Crystal & System & Theory & Remark & Reaction barrier [eV] & Transition-state energy relative to the adsorbed products [eV] & Overall activation energy (maximum energy increase from any state to any later state, including desorption) [eV] \\
\hline
amorphous SiO2 with 4.1 OH per nm² & reaction O-H* + O-Mg(OH)* → (O)2Mg* + H2O (condensation; following O-H* + MgCp2 → O-Mg(C5H5)* + CpH and then O-Mg(C5H5)* + H2O → O-Mg(OH)* + CpH; the grafted Mg is bonded to one O and two OH of the surface), 1.45 nm² cell & HSE06-D3(BJ)//r2SCAN+rVV10 & not checked against measurements; one patch of a glass that a learned potential made; the starting surface has a lower form & 0.09 & 0.21 & 1.05 \\